Simulation summary

gaseous GaMe2(nPr), name: dimethyl(propyl)gallium by r2SCAN-D4//ωB97X-D3(BJ) (remark: not checked against measurements; the ion is at best metastable) -> adiabatic electron affinity 0.03 eV, anion vertical detachment energy 0.78 eV
GaN (P63mc), wurtzite structure, in tension along [0001], other stresses relaxed by r2SCAN meta-GGA -> transverse strain (along [2-1-10], at 1% tensile strain) -0.2 %, transverse strain (along [2-1-10], at 2.5% tensile strain) -0.4 %, transverse strain (along [2-1-10], at 5% tensile strain) -0.8 %, transverse strain (along [2-1-10], at 7.5% tensile strain) -1.1 %, transverse strain (along [2-1-10], at 10% tensile strain) -1.2 %, transverse strain (along [2-1-10], at 12.5% tensile strain) -1.3 %
MoSi2 (I4/mmm), free-standing 1.13 nm thick (110) film, 5 atomic layers, with 5.6 O atoms/nm² adsorbed in an ordered layer on the top face by r2SCAN meta-GGA -> relaxed interlayer spacing (layers 1 and 2 from the top) 2.228 Å, relaxed interlayer spacing (layers 2 and 3 from the top) 2.265 Å, relaxed interlayer spacing (layers 3 and 4 from the top) 2.272 Å
surface reaction Mo(C2H5)Cl3_ads → MoCl3_ads + C2H5_ads over Mo(110) by harmonic transition-state theory on r2SCAN+rVV10//rev-vdW-DF2 (remark: the same calculation in rev-vdW-DF2 missed its lab check on barriers; only an estimate, as no saddle converged) -> log10 of the backward rate constant in s⁻¹ (300 °C, per site at unit coverages) 13.0
Ta(CH3OH)(CH3O)N adsorbed on the N termination of epsilon-TaN(10-11) by RPBE//rev-vdW-DF2 (remark: the same calculation in rev-vdW-DF2 missed its lab check) -> formation energy (against Ta(s), CH4(g), H2O(g), NH3(g) and H2(g)) 0.08 eV
m-HfO2, N-Li pair (N_{O}–Li_{i}), in its lowest form at each charge by HSE06 hybrid DFT (remark: the pair may not be bound; its two charges lie on unlike sites or axes; a charge isn't stable at this strain; not checked against measurements) -> transition level above the valence band top at +2% biaxial strain in the (001) plane (+2/0) 1.465 eV
amorphous SiO2 with one added In atom, charge +3, Fermi level at mid-gap, mean over cells' lowest sites by r2SCAN meta-GGA (remark: not checked against measurements; a learned potential made the glass) -> solution energy (against bulk In) 6.62 eV, solution energy (against a free In atom) 4.23 eV
wurtzite-type AlN with lanthanum substituted on 16.7% of the cation sites, (0001) film at 0% biaxial strain, one quasi-random Al40La8N48 cell by r2SCAN+rVV10 -> density 4.183 g/cm³, effective polar phonon frequency (perpendicular to c) 522 cm-1, effective polar phonon frequency (along c) 479 cm-1